Simulation summary

r2SCAN+rVV10 run on Br-covered Si(111) with one adatom bound to each topmost Si, etch step (*Si)3SiBr + HF(g) → (*Si)3SiF + HBr(g) (HF replacing Br), computational cell spanning 1.15 nm² in the surface plane finished: change in the cell's outward dipole (at the transition state, from the surface before the step) = 0.01 e Å, Hirshfeld charge of the reacting Si atom (at the transition state) = 0.14 e, Hirshfeld charge of the reacting Br atom (at the transition state) = -0.05 e, Hirshfeld charge of the reacting F atom (at the transition state) = -0.11 e, Hirshfeld charge of the reacting H atom (at the transition state) = 0.08 e, change in the cell's outward dipole (after the step, with any gaseous product gone, from the surface before the step) = -0.06 e Å